Computed values

| Compound | Symmetry | Case | Theory | Remark | Result |
|---|---|---|---|---|---|
| tetragonal ScFr3F6 | I4/m, no. 87 | - | BEEF-vdW | - | energy of formation -3.38 eV per atom |
| orthorhombic PbSn3Co2 | Fmm2, no. 42 | at 6 GPa | r2SCAN meta-GGA | without LO-TO splitting | top optical phonon 235 cm⁻¹ |
| rhombohedral Sr2SBr2 | R-3m, no. 166 | - | r2SCAN+D3(BJ) | without LO-TO splitting | top optical phonon 233 cm⁻¹ |
| orthorhombic Ru4Sr2Ge2AsP | Amm2, no. 38 | +1% biaxial strain in the (100) plane | AM05 | - | volume 18.6 Å³ per atom |
| orthorhombic PbCd4S3Se2 | Imm2, no. 44 | - | DFT (PBEsol) | - | hole mass (harmonic mean over directions) 2.188 m_e |
| orthorhombic Zn2MgSrF8 | Cmmm, no. 65 | +0.8% biaxial strain in the (001) plane | r2SCAN meta-GGA | without LO-TO splitting | top optical phonon 500 cm⁻¹ |
| tetragonal CuNiIr | I4mm, no. 107 | - | r2SCAN meta-GGA | - | volume 12.2 Å³ per atom |
| cubic ordered In0.875Al0.125Sb | F-43m, no. 216 | - | M06-HF | - | computed smallest direct gap 4.900 eV |
| monoclinic YLi2SbTe3Se | Pm, no. 6 | - | PET-OMAD-S (machine-learned potential) | - | bulk modulus 35 GPa |
| rhombohedral Hg3S2Se | R3m, no. 160 | - | SevenNet-0 (machine-learned potential) | - | lowest optical phonon at the zone centre (negative if imaginary) 20.05 cm⁻¹ |
| CaCoAlSi2 | I-4m2 | - | DFT (PBEsol) | - | energy of formation -0.49 eV per atom |
| tetragonal InSr3 | P4/mmm, no. 123 | - | DFT (PBEsol) | - | elastic Debye temperature 159.6 K |
| Li2Te | P63/mmc | - | r2SCAN meta-GGA | - | lowest optical phonon at the zone centre (negative if imaginary) 58.95 cm⁻¹ |
| tetragonal Cu2ScSi2 | I4/mmm, no. 139 | - | DFT (PBEsol) | - | density of states within about 0.2 eV of the Fermi level 0.226 states/eV per atom; Drude plasma energy (mean over directions) 4.447 eV; Drude plasma energy (in the basal plane) 4.602 eV; Drude plasma energy (along c) 4.120 eV; resistivity times mean free path, ρλ (mean over directions) 17.96 10⁻¹⁶ Ω m²; resistivity times mean free path, ρλ (in the basal plane) 18.04 10⁻¹⁶ Ω m² |
| orthorhombic Zr3MgN | Pmmm, no. 47 | at 12 GPa | MACE-MPA-0 (machine-learned potential) | - | lowest optical phonon at the zone centre (negative if imaginary) 116.9 cm⁻¹ |
| monoclinic AlLaTe2 | Pm, no. 6 | -3.6% uniaxial strain along [001] | r2SCAN meta-GGA | - | energy relative to the unstrained cell 12.00 meV/atom; uniaxial stress, positive in tension -3.686 GPa |